Calculated properties

1. ZrNbCN (P4/mmm), neutral C-site vacancy, 32-atom cell: r²SCAN density of states N(E) averaged over approximately E<sub>F</sub> ± 0.4 eV 0.361 states/eV per atom
2. Ba3Sr3GaBiO2 (P-4m2), neutral Ba vacancy (14-fold site), 30-atom cell: r²SCAN density of states N(E) averaged over approximately E<sub>F</sub> ± 0.4 eV 0.278 states/eV per atom